First-principles data

low-density a-InGaZnO₄ (ρ = 5.53 g/cm³), In atom (neighbours O at 2.12, 2.16, 2.18, 2.22 and 2.33 Å; nearest metal Ga at 2.97 Å; 5.89 Å from the defect) at an O vacancy (charge +1; the missing O was bonded to 1 Ga and 2 Zn; nearest metals Ga at 1.8 Å, Zn at 1.9 Å, Zn at 2.2 Å, Zn at 3.2 Å and Zn at 3.5 Å)
functional: LAK on r2SCAN geometries
remark: a learned potential made the glass; this form is never the stable one in HSE06
net s spin on the atom (in its PAW sphere): 0.021 electrons
net p spin on the atom (in its PAW sphere): 0.023 electrons
net d spin on the atom (in its PAW sphere): 0.012 electrons